Within WC, Ba$_{2}$InGaO$_{5}$ (No. 46) (remark: doubtful: it includes the strain energy of another functional's geometry) is found to have a ΔH$_{f}$ of -2.2 eV per atom.

Neutral antisite Ru on the Mg sublattice (Ru$_{Mg}$) in MgRuNiGa (No. 47) (32-atom cell) was studied in DFT (r2SCAN), where its N(E) within ~0.4 eV of E$_{F}$ equals 0.424 states/eV per atom, its electron spin polarization in an energy window around E$_{F}$ equals -2.95 %, its net spin magnetisation per cell equals 2.539 μ_B and its largest atomic spin magnetic moment equals 1.506 μ_B.